DFT results

Within DFT-r2SCAN, a neutral Sr vacancy in Sr2OsO6 (space group P-3) (27-atom cell, from the pure elements) is found to have a formation energy of 7.76 eV.

Within PET-OMAD-S (machine-learned potential), a neutral Ti_Hf center in Ti2HfN3 (space group P4/nmm) (48-atom supercell, elemental reference states) is found to have a formation energy of -0.17 eV.

Within DFT-PBEsol, a neutral V_Ti center (site 2 of 4) in BiInTi6 (space group Amm2) (32-atom supercell, elemental reference states) is found to have a formation energy of 1.47 eV.

A neutral Hf vacancy (site 3 of 3) in MgHf3Pd4 (space group P4/mmm) (32-atom cell, from the pure elements) was studied in DFT-r2SCAN, where its formation energy equals 1.28 eV.

Within MACE-MPA-0 (machine-learned potential), a neutral V_Ru center in Al3Co2Ru (space group P4/mmm) (24-atom supercell, elemental reference states) is found to have a formation energy of 1.18 eV.

A neutral V_Zn center (14-fold site) in Zn3AgRh2 (space group Cmmm) (24-atom supercell, elemental reference states) was studied in DFT-PBEsol, where its formation energy equals 2.40 eV.

A neutral Ga-on-Sc antisite in Sc2In2GaN5 (space group R-3m) (30-atom cell, from the pure elements) was studied in DFT-r2SCAN, where its formation energy equals 4.28 eV.

A neutral V_Se center in CoK5SeO2 (space group P4/mmm) (36-atom supercell, elemental reference states) was studied in r²SCAN+rVV10, where its formation energy equals 4.62 eV.

A neutral Ge vacancy (next to 2 Ge and 8 Ti) in Ti4WGe3 (space group C2/c) (32-atom cell, from the pure elements) was studied in SCAN+rVV10 (remark: doubtful: it includes the strain energy of another functional's geometry), where its formation energy equals 3.40 eV.

Within DFT-PBEsol, a neutral V_Ca center in Pd2La2Ca (space group P4/mbm) (30-atom supercell, elemental reference states) is found to have a formation energy of 1.26 eV.

A neutral V_Nb center in NbTlBa2O6 (space group R-3) (40-atom supercell, elemental reference states) was studied in MS0 (remark: doubtful: it includes the strain energy of another functional's geometry), where its formation energy equals 16.22 eV.

Within DFT-PBEsol, a neutral V_Pb center (site 2 of 4) in Sn4Pb4S7Se (space group Pm) (32-atom supercell, elemental reference states) is found to have a formation energy of 1.45 eV.

A neutral C_i center in ZnPt6Sb (space group P4/mmm) (32-atom supercell, elemental reference states) was studied in DFT-HSE06 (remark: doubtful: it includes the strain energy of another functional's geometry), where its formation energy equals 2.20 eV.

A neutral V_Ti center in AuPdTi6 (space group Pm-3) (32-atom supercell, elemental reference states) was studied in PET-MAD-S 1.6 (machine-learned potential), where its formation energy equals 2.39 eV.

A neutral V_Ge center in Ag4Sc3Ge2 (space group P31m) (27-atom supercell, elemental reference states) was studied in r²SCAN+rVV10 (remark: doubtful: it includes the strain energy of another functional's geometry), where its formation energy equals 2.58 eV.

Within optB88-vdW, a neutral P_i center in Al8NP7 (space group P-4m2) (64-atom supercell, elemental reference states) (remark: doubtful: it includes the strain energy of another functional's geometry) is found to have a formation energy of 3.58 eV.